DFT results

| formula | case | method | remark | result |
|---|---|---|---|---|
| vacuum-separated HfO$_2$ (101) slab containing 5 cation planes and constructed from the tetragonal structure (space group P42/nmc) | 5 adsorbed H$_2$O per face per 45 Å² surface unit cell, indices based on a 3.6 × 3.6 × 5.2 Å unit cell | r2SCAN+rVV10 | not checked against measurements; it may have no barrier to the lower form; only metastable | average surface M–O_3c bond length 2.10 Å; average Bader charge on surface O atoms bonded to 3 cations -1.32 e; average surface M–O_4c bond length 2.18 Å; average Bader charge on surface O atoms bonded to 4 cations -1.34 e; mean d(M–OH) for surface OH bonded to 1 cation 2.07 Å; avg. OH Bader charge (at the surface, bound to 1 cation) -0.67 e |
| vacuum-separated Hf$_{0.5}$Zr$_{0.5}$O$_2$ (100) slab containing 8 cation planes and constructed from the tetragonal structure (space group P42/nmc) | indexing cell: 3.6 × 3.6 × 5.2 Å, cation order: alternating Hf/Zr planes, H$_2$O coverage: 2 per 37 Å² cell on each face | r2SCAN+rVV10 | not checked against measurements | average surface M–O_3c bond length 2.10 Å; average Bader charge on surface O atoms bonded to 3 cations -1.31 e; mean d(M–OH) for surface OH bonded to 1 cation 2.08 Å; avg. OH Bader charge (at the surface, bound to 1 cation) -0.70 e; average M–OH bond length for surface OH coordinated to 2 cations 2.23 Å; average Bader charge on surface OH groups coordinated to 2 metal atoms -0.71 e |